Calculated properties

## a-InGaZnO$_4$ (6.9 OH/nm²), surface Zn atom (bonded to 4 O; 2.6 Å below the adsorbate-free surface's top heavy atom) beside intact adsorbed ZnCl2, θ = 0.86 nm⁻²
r2SCAN on r2SCAN+rVV10 geometries results
remark: one small patch, and a learned potential made the glass; the surface is metastable, as it has a lower form; a bond of the surface opens
Zn Bader charge (ground state): 1.31 e
final-state Bader charge of Zn, including the core-hole charge: 1.91 e

## OZn, point defect $\mathrm{Br_{O}}$, charge +1, atom: Zn with 3 O at 1.92 to 1.93 Å and 1 Br at 2.46 Å, 2.5 Å from the defect
r²SCAN results
net Bader charge on Zn in the ground state: 1.21 e
Δq$_{Bader}$(Zn) relative to the pristine bulk: -0.06 e